| Formula | Symmetry | Case | Method | Remark | Result |
|---|---|---|---|---|---|
| cesium hexafluorostannate(IV) | P3̄m1 | - | r2SCAN+rVV10 | - | volume 19 Å^3/atom |
| brannerite-type manganese(II) metavanadate | C2/m | gap: HSE06, wavelength: 589, thickness: 500 | r2SCAN+U with independent particles and HSE06's gap, where absorption reaches 1 per μm | by direct transitions alone, 0.17 eV above the indirect gap | photon energy at which the absorption coefficient reaches 1 μm⁻¹ 2.36 eV |